First-principles data

Task: estimate the r2SCAN result for Ba4GeMg4Si3 (No. 6).
Answer: ΔEf -0.46 eV per atom

Task: estimate the r2SCAN result for cubic palladium diselenide.
Answer: ΔEf -0.29 eV per atom

Q: What does PET-MAD-S 1.6 (machine-learned potential) give for BiIrSe (No. 14)?
A: The ΔEf is -0.30 eV per atom.

Q: What does r2SCAN+D3(BJ) give for Hf3S4Te4Zr (No. 6)?
A: The ΔEf is -1.43 eV per atom.

Q: What does LDA give for Pb4SSe3SnTe (No. 6) (remark: doubtful: it includes the strain energy of another functional's geometry)?
A: The ΔEf is -0.46 eV per atom.

Q: What does PBEsol give for Ga2NP (No. 8)?
A: The ΔEf is -0.26 eV per atom.

Experiment gives AlAu2 (γ) a formation enthalpy of -104.7 kJ/mol.
Task: estimate the HSE06 result for AlAu2 (No. 36) (remark: doubtful: it includes the strain energy of another functional's geometry).
Answer: ΔEf -0.34 eV per atom

Task: estimate the OFR2 result for Al2As5BGa2 (No. 160) (remark: doubtful: it includes the strain energy of another functional's geometry).
Answer: ΔEf -0.27 eV per atom

Q: What does SevenNet-0 (machine-learned potential) give for CO8Si3 (No. 5)?
A: The ΔEf is -2.30 eV per atom.

Q: What does PBEsol give for SrGaN (P4/nmm)?
A: The ΔEf is -0.68 eV per atom.

Task: estimate the r2SCAN result for BiSbAsP (P1).
Answer: ΔEf 0.05 eV per atom

Q: What does PBEsol give for GePt2Si3Ti4 (No. 38)?
A: The ΔEf is -0.91 eV per atom.

Task: estimate the HSE06 result for F2O3Sr2Ti (No. 129).
Answer: ΔEf -3.51 eV per atom

Q: What does PET-OMat-S (machine-learned potential) give for AlNi3Pd3Ta (No. 42)?
A: The ΔEf is -0.47 eV per atom.

Task: estimate the MACE-MPA-0 (machine-learned potential) result for Al3GeMnSiY3 (No. 174).
Answer: ΔEf -0.63 eV per atom

Q: What does SG4 give for indium(I) tetraiodoindate(III) (No. 52) (remark: doubtful: it includes the strain energy of another functional's geometry)?
A: The ΔEf is -0.56 eV per atom.

Q: What does PBEsol give for CoPbSn (No. 127)?
A: The ΔEf is 0.08 eV per atom.

Q: What does vdW-DF3-opt1 give for Cd3Se4Te4Zn5 (No. 160) (remark: doubtful: it includes the strain energy of another functional's geometry)?
A: The ΔEf is -0.45 eV per atom.

Q: What does PET-OMAD-S (machine-learned potential) give for Cu2LaP2 (No. 164)?
A: The ΔEf is -0.77 eV per atom.

Q: What does r2SCAN give for FeSn2Zr6 (No. 189)?
A: The ΔEf is -0.38 eV per atom.

Task: estimate the BEEF-vdW result for Fe4ZnGa (C2/m) (remark: doubtful: it includes the strain energy of another functional's geometry).
Answer: ΔEf -0.06 eV per atom

Task: estimate the r2SCAN result for Ba12Sr10CaMg (C2/m).
Answer: ΔEf 0.02 eV per atom

Task: estimate the LDA result for MgZn4O5 (Immm).
Answer: ΔEf -1.80 eV per atom

Q: What does LDA give for Cu2In2S3Te (C2) (remark: doubtful: it includes the strain energy of another functional's geometry)?
A: The ΔEf is -0.47 eV per atom.